Within r2SCAN meta-GGA, TaCrB (Pnma, #62) is found to have a volume-specific absorption cross-section σ$_{abs}$/V of a small sphere in H₂O (400–700 nm) of 11 μm²/μm³ and a volume-specific absorption cross-section σ$_{abs}$/V of a small sphere in H₂O (700–1350 nm) of 4.5 μm²/μm³.
Within r2SCAN meta-GGA, Ta$_2$Fe$_5$GaB$_2$ (P4/mbm, #127) is found to have a DOS at E$_F$ of 0.45 per eV per atom.
Sr3Ni3Ga8 (Immm) was studied in r2SCAN meta-GGA, where its CIELAB lightness equals 78, its CIELAB a* equals 1, its CIE 1976 b* coordinate equals 4 and its CIELAB chroma equals 4.
Within r2SCAN+rVV10, SrAgTeBr (R-3m, #166) is found to have an electron effective mass m* of 0.26 m₀.
CaNi2Ga5 (Immm) was studied in r2SCAN meta-GGA, where its DOS at E$_F$ equals 0.26 per eV per atom.
Within r2SCAN+rVV10, C$_{12}$H$_{20}$Si$_2$ (C222$_1$, #20) is found to have an elastic tensor component C$_{11}$ of 15.7 GPa, an elastic tensor component C$_{12}$ of 8.0 GPa, an elastic tensor component C$_{13}$ of 4.0 GPa, an elastic tensor component C$_{22}$ of 27.6 GPa, an elastic tensor component C$_{23}$ of 1.8 GPa and an elastic tensor component C$_{33}$ of 17.5 GPa.
Na$_4$Au$_2$BiAs (Amm2, #38) was studied in r2SCAN meta-GGA, where its electron occupation of the 4s subshell per arsenic atom equals 1.8, its band center ε_4s − E$_{VBM}$ of occupied As states equals -10.36 eV, its electron occupation of the 4p subshell per arsenic atom equals 4.3 and its band center ε_4p − E$_{VBM}$ of occupied As states equals -2.07 eV.
Within r2SCAN meta-GGA, Ba6Pt2Zn (P-31m) is found to have a log-log slope of magnetic moment versus volume of 0.54 and a modulus of hydrostatic compression of 17.8 GPa.
Within r2SCAN meta-GGA, Ca$_7$Al$_{13}$ (P-3m1, #164) is found to have an imaginary part of the interband dielectric function at 3 eV of 14 and an imaginary part of the interband dielectric function at 5 eV of 4.6.
LaAg3In2 (C2/m) was studied in r2SCAN meta-GGA, where its DOS at E$_F$ equals 0.34 per eV per atom.
PbTiV2O8 (Cc) was studied in r2SCAN meta-GGA, where its cell volume per atom equals 14.6 Å^3/atom.
Sc4Mg3Hf (P4/mmm) was studied in r2SCAN meta-GGA, where its imaginary part of the interband dielectric function at 0.5 eV equals 60, its imaginary part of the interband dielectric function at 0.75 eV equals 46, its imaginary part of the interband dielectric function at 1 eV equals 38, its imaginary part of the interband dielectric function at 1.25 eV equals 26, its imaginary part of the interband dielectric function at 1.5 eV equals 21 and its imaginary part of the interband dielectric function at 2 eV equals 14.